{"compound": "dissociative (e,2e) reaction of gas-phase GaCl3(NH3) leading to neutral GaCl2(NH3) and the Cl⁺ ion", "method": "PBE0-D3(BJ)//ωB97X-D3(BJ)", "remark": "not checked against measurements", "thermochemical reaction threshold ΔE(0 K) [eV]": 17.39}
{"compound": "polar dissociation of an isolated GaO(OH) molecule to GaO⁺ and OH⁻ by electron impact", "method": "PBE0-D3(BJ)//ωB97X-D3(BJ)", "remark": "not checked against measurements", "thermochemical reaction threshold ΔE(0 K) [eV]": 11.80}
{"compound": "gas-phase DEA reaction SbCl2I + e⁻ → SbClI⁻ + Cl", "method": "CCSD(T)//ωB97X-D3(BJ)", "remark": "not checked against measurements; a ground state's spin is unsure", "thermochemical reaction threshold ΔE(0 K) [eV]": 1.27}
{"compound": "gas-phase dissociative electron attachment e⁻ + ZrCp(NH2) → Zr(NH2) + Cp⁻", "method": "B2GP-PLYP-D3(BJ)//ωB97X-D3(BJ)", "remark": "not checked against measurements; a ground state's spin is unsure; spin-contaminated", "thermochemical reaction threshold ΔE(0 K) [eV]": 2.86}
{"compound": "dissociative attachment of a free electron to an isolated VS molecule producing V and S⁻", "method": "r²SCAN-D4//ωB97X-D3(BJ)", "remark": "not checked against measurements; a ground state's spin is unsure", "thermochemical reaction threshold ΔE(0 K) [eV]": 3.02}
{"compound": "dissociative electron attachment to gas-phase GeI4 yielding I⁻ and GeI3", "method": "B2GP-PLYP-D3(BJ)//ωB97X-D3(BJ)", "remark": "not checked against measurements", "thermochemical reaction threshold ΔE(0 K) [eV]": -0.58}
{"compound": "F-atom loss on electron ionization of gaseous InF2(NH2) (products: InF(NH2)⁺ + F + 2 e⁻)", "method": "r²SCAN-D4//ωB97X-D3(BJ)", "remark": "not checked against measurements", "thermochemical reaction threshold ΔE(0 K) [eV]": 12.37}
{"compound": "Fe⁺ + OH⁻ ion-pair channel in electron collisions with gas-phase Fe(OH)", "method": "PBE0-D3(BJ)//ωB97X-D3(BJ)", "remark": "not checked against measurements; a ground state's spin is unsure", "thermochemical reaction threshold ΔE(0 K) [eV]": 9.59}
{"compound": "gas-phase dissociative electron attachment e⁻ + SnMeI2 → SnI2 + CH3⁻", "method": "r²SCAN-D4//ωB97X-D3(BJ)", "remark": "not checked against measurements", "thermochemical reaction threshold ΔE(0 K) [eV]": 1.16}
{"compound": "gas-phase dissociative ionization e⁻ + SiF4(PMe3) → SiF3(PMe3)⁺ + F + 2 e⁻", "method": "B2GP-PLYP-D3(BJ)//ωB97X-D3(BJ)", "remark": "not checked against measurements", "thermochemical reaction threshold ΔE(0 K) [eV]": 11.28}
{"compound": "the gas-phase ion-pair formation e⁻ + PMe2(NCO) → PMe(NCO)⁺ + CH3⁻ + e⁻", "method": "r²SCAN-D4//ωB97X-D3(BJ)", "remark": "not checked against measurements", "thermochemical reaction threshold ΔE(0 K) [eV]": 10.84}
{"compound": "the gas-phase dissociative electron attachment e⁻ + nPrOH → nPr + OH⁻", "system": "parent molecule: 1-propanol", "method": "PBE0-D3(BJ)//ωB97X-D3(BJ)", "remark": "not checked against measurements", "thermochemical reaction threshold ΔE(0 K) [eV]": 2.27}
{"compound": "polar dissociation of an isolated SeH(SH) molecule to SeH⁺ and SH⁻ by electron impact", "method": "r²SCAN-D4//ωB97X-D3(BJ)", "remark": "not checked against measurements", "thermochemical reaction threshold ΔE(0 K) [eV]": 9.95}
{"compound": "H-atom loss on electron ionization of gaseous RuH2(CO)4 (products: RuH(CO)4⁺ + H + 2 e⁻)", "method": "ωB97M-V//ωB97X-D3(BJ)", "remark": "not checked against measurements", "thermochemical reaction threshold ΔE(0 K) [eV]": 9.89}
{"compound": "the gas-phase dissociative electron attachment e⁻ + NClBr → NBr⁻ (as loosely held pieces) + Cl", "method": "ωB97M-V//ωB97X-D3(BJ)", "remark": "not checked against measurements", "thermochemical reaction threshold ΔE(0 K) [eV]": 0.84}
{"compound": "gas-phase dissociative ionization e⁻ + SiCl3(dmae) → SiCl3⁺ + dmae + 2 e⁻", "system": "dmae: 2-dimethylaminoethoxo", "method": "PBE0-D3(BJ)//ωB97X-D3(BJ)", "remark": "not checked against measurements", "thermochemical reaction threshold ΔE(0 K) [eV]": 12.65}
{"compound": "gas-phase dissociative ionization e⁻ + ZrF(NMe2)2 → ZrF(NMe2)⁺ + NMe2 + 2 e⁻", "method": "PBE0-D3(BJ)//ωB97X-D3(BJ)", "remark": "not checked against measurements", "thermochemical reaction threshold ΔE(0 K) [eV]": 10.02}
{"compound": "dissociative electron attachment to gas-phase SiF2(OH)2 yielding F⁻ and SiF(OH)2", "method": "PBE0-D3(BJ)//ωB97X-D3(BJ)", "remark": "not checked against measurements", "thermochemical reaction threshold ΔE(0 K) [eV]": 3.55}
{"compound": "the gas-phase ion-pair formation e⁻ + YCl → Y⁺ + Cl⁻ + e⁻", "method": "PBE0-D3(BJ)//ωB97X-D3(BJ)", "remark": "not checked against measurements; a ground state's spin is unsure", "thermochemical reaction threshold ΔE(0 K) [eV]": 7.85}
{"compound": "gas-phase DEA pathway of GeCl2(C2H4) with GeCl2⁻ as the ionic fragment and C2H4 as the neutral fragment", "method": "ωB97M-V//ωB97X-D3(BJ)", "remark": "not checked against measurements", "thermochemical reaction threshold ΔE(0 K) [eV]": -1.17}
{"compound": "gas-phase dissociative ionization e⁻ + ZrCl2(NEt2) → ZrCl2 + NEt2⁺ (rearranged) + 2 e⁻", "method": "B2GP-PLYP-D3(BJ)//ωB97X-D3(BJ)", "remark": "not checked against measurements", "thermochemical reaction threshold ΔE(0 K) [eV]": 9.30}
{"compound": "EI fragmentation Ir(SiH3)(CO) + e⁻ → [SiH3]⁺ + Ir(CO) + 2e⁻ (gas phase)", "method": "B2GP-PLYP-D3(BJ)//ωB97X-D3(BJ)", "remark": "not checked against measurements; includes a large, rough spin-orbit shift", "thermochemical reaction threshold ΔE(0 K) [eV]": 11.04}
{"compound": "the gas-phase dissociative electron attachment e⁻ + HfF4(OMe2) → HfF3(OMe2) + F⁻", "method": "B2GP-PLYP-D3(BJ)//ωB97X-D3(BJ)", "remark": "not checked against measurements", "thermochemical reaction threshold ΔE(0 K) [eV]": 3.68}
{"compound": "electron attachment to an isolated GaCl2(OH) molecule with dissociation into neutral GaCl2 and the OH⁻ anion", "method": "CCSD(T)//ωB97X-D3(BJ)", "remark": "not checked against measurements", "thermochemical reaction threshold ΔE(0 K) [eV]": 2.57}
{"compound": "the gas-phase dissociative ionization e⁻ + SiH2(OSiMe3) → SiH2⁺ + OSiMe3 + 2 e⁻", "method": "PBE0-D3(BJ)//ωB97X-D3(BJ)", "remark": "not checked against measurements", "thermochemical reaction threshold ΔE(0 K) [eV]": 13.47}
{"compound": "gas-phase DEA reaction HfCl2Br + e⁻ → HfCl2⁻ + Br", "method": "CCSD(T)//ωB97X-D3(BJ)", "remark": "not checked against measurements", "thermochemical reaction threshold ΔE(0 K) [eV]": 3.06}
{"compound": "polar dissociation of an isolated SeO2(OH) molecule to SeO2⁺ and OH⁻ by electron impact", "method": "B2GP-PLYP-D3(BJ)//ωB97X-D3(BJ)", "remark": "not checked against measurements", "thermochemical reaction threshold ΔE(0 K) [eV]": 10.92}
{"compound": "the gas-phase dissociative electron attachment e⁻ + LaCl2(NHMe) → LaCl(NHMe) + Cl⁻", "method": "r²SCAN-D4//ωB97X-D3(BJ)", "remark": "not checked against measurements", "thermochemical reaction threshold ΔE(0 K) [eV]": 1.80}
{"compound": "the gas-phase ion-pair formation e⁻ + Ta(NtBu)Br → TaBr⁻ + NtBu⁺ (rearranged) + e⁻", "method": "B2GP-PLYP-D3(BJ)//ωB97X-D3(BJ)", "remark": "not checked against measurements; a ground state's spin is unsure", "thermochemical reaction threshold ΔE(0 K) [eV]": 11.06}
{"compound": "gas-phase DEA pathway of Si(OH)4 with Si(OH)3⁻ as the ionic fragment and OH as the neutral fragment", "method": "r²SCAN-D4//ωB97X-D3(BJ)", "remark": "not checked against measurements", "thermochemical reaction threshold ΔE(0 K) [eV]": 4.51}
{"compound": "the gas-phase dissociative electron attachment e⁻ + BiMe → Bi⁻ + CH3", "method": "CCSD(T)//ωB97X-D3(BJ)", "remark": "not checked against measurements", "thermochemical reaction threshold ΔE(0 K) [eV]": 0.62}
{"compound": "gas-phase dissociative ionization e⁻ + MoMe3 → MoMe2⁺ + CH3 + 2 e⁻", "method": "r²SCAN-D4//ωB97X-D3(BJ)", "remark": "not checked against measurements", "thermochemical reaction threshold ΔE(0 K) [eV]": 9.91}